First-principles data

cubic scandium indium oxide Sc3InO (Pm-3m) by DFT (LDA) -> lowest optical-branch frequency at the BZ center (negative for an imaginary mode) 158.5 cm^-1
Sn2Cd2STe2Se (Pm), on the lattice of Sn2Ge2STe2Se by r2SCAN+rVV10 -> lowest optical-branch frequency at the BZ center (negative for an imaginary mode) 22.53 cm^-1
rhombohedral chromium nitride Cr3N2 (R-3m) by DFT-PBEsol (remark: doubtful) -> lowest optical-branch frequency at the BZ center (negative for an imaginary mode) 115.5 cm^-1
Al5P2AsSb2 (R3m), -2% biaxial strain in the (0001) plane by DFT-PBEsol -> lowest optical-branch frequency at the BZ center (negative for an imaginary mode) 37.33 cm^-1
rhombohedral Al3As2B2P3 (R3m), -0.75% biaxial strain parallel to (0001) by MACE-MPA-0 (machine-learned potential) -> lowest optical-branch frequency at the BZ center (negative for an imaginary mode) 63.60 cm^-1
tetragonal Al2AsSb (P-4m2) by PET-OMAD-S (machine-learned potential) -> lowest optical-branch frequency at the BZ center (negative for an imaginary mode) 78.53 cm^-1, mean κ_lat (T = 300 K) 36.47 W/m·K, phonon thermal conductivity perpendicular to the c-axis at 300 K 37.71 W/m·K, lattice thermal conductivity κL along c at 300 K 33.99 W/m·K, directionally averaged lattice thermal conductivity at 300 K without isotope scattering 37.03 W/m·K
Be2Zn3S2Se3 (R3m) by DFT-r2SCAN -> lowest optical-branch frequency at the BZ center (negative for an imaginary mode) 44.22 cm^-1
monoclinic Pt-Au compound PtAu5 (C2/m), at p = 8 GPa by EAM (force field) -> lowest optical-branch frequency at the BZ center (negative for an imaginary mode) 55.53 cm^-1
rhombohedral AlC2O6Rb (R-3) by r2SCAN+D3(BJ) -> lowest optical-branch frequency at the BZ center (negative for an imaginary mode) 94.13 cm^-1, relative permittivity εr (electronic contribution, averaged over directions) 2.482, orientationally averaged refractive index in the long-wavelength limit 1.575, ne − no -0.154
Sr2SI2 (P-3m1) by r2SCAN+D3(BJ) -> lowest optical-branch frequency at the BZ center (negative for an imaginary mode) 46.48 cm^-1
tetragonal Zr-Ti-Cu-In compound ZrTiCu4In2 (P4/mmm) by PET-OMat-S (machine-learned potential) -> lowest optical-branch frequency at the BZ center (negative for an imaginary mode) 52.83 cm^-1
Ta2W3Ge (R-3m) by DFT-PBEsol -> lowest optical-branch frequency at the BZ center (negative for an imaginary mode) 102.6 cm^-1, phonon-limited basal-plane resistivity at 300 K 22.61 μΩ cm, phonon-limited resistivity along the c axis at 300 K 19.92 μΩ cm, EPC constant λ 0.181, mean free path of electrons at 300 K 12.93 nm